Task: estimate the r2SCAN molecular dynamics result for the recoil ejection of HfF3 from the surface of reconstructed clean m-HfO$_2$(001) surface, subsequently with O exchanged for 2 F (2.8 per nm²) (30.52 eV recoil along the outward surface normal applied to HfF$_3$ as a unit, bridging ligands included, 4 Hf-O and 3 F-Hf surface bonds, Hf 1.60 Å beneath the topmost atom, 1.06 nm² supercell, T = 0 K, single MD trajectory).
Answer: restoring force on HfF$_3$ at 227.13 fs 1.55 eV/Å and restoring force on HfF$_3$ at 260.18 fs 0.20 eV/Å

Q: What does hybrid DFT (HSE06) give for a magnesium substitutional complexed with a tin substitutional in C (space group Fd-3m) (charge -1, spin 1/2, about C1 symmetry, nucleus: C with 3 C at 1.43 to 1.55 Å and 1 Mg at 1.82 Å, with the most spin)?
A: The isotropic HFCC for ¹³C is 164 MHz, the b(¹³C) (where A∥ = a + 2b) is 48.3 MHz, the local spin population from Voronoi analysis is 0.392 electrons, the integrated s spin density inside the atomic PAW sphere is 0.030 electrons and the local p-channel spin population (PAW-sphere projection) is 0.261 electrons.